PBE predicts that Ni3PtPd2Au2 (Fmm2, #42) has a mean interatomic distance between nickel and its 12 nearest neighbouring atoms of 2.739 Å. PBE predicts that NiPt2Fe3 (C2/m, #12) has a mean interatomic distance between nickel and its 12 nearest neighbouring atoms of 2.649 Å and a mean interatomic distance between platinum and its 12 nearest neighbouring atoms of 2.660 Å.